Computed values

Formula; Method; Eckart κ(T) for the highest transition state at T = 100 °C; Eckart κ(T) for the highest transition state at T = 200 °C; Eckart κ(T) for the highest transition state at T = 300 °C; Eckart κ(T) for the highest transition state at T = 400 °C
homogeneous gas-phase protolytic reaction between SiCl(CH₃)₃ and CH₃OH producing SiCl(CH₃)₂(OCH₃) and CH₄; ωB97M-V//ωB97X-D3(BJ); 2.3; 1.6; 1.4; 1.3
gas-phase protolysis Rh(C2H4)2Cp + CH3OH → Rh(C2H4)2(CH3O) + CpH; ωB97M-V//ωB97X-D3(BJ); 1; 1; 1; 1
gas-phase ligand exchange MoH2Cp2 + Al(CH3)2Cl → MoHCp2Cl + AlH(CH3)2; ωB97M-V//ωB97X-D3(BJ); 1; 1; 1; 1
gas-phase ligand exchange Ru(CH3)Cp(CO)2 + SiH2Cl2 → RuCpCl(CO)2 + SiH2ClCH3; ωB97M-V//ωB97X-D3(BJ); 1; 1; 1; 1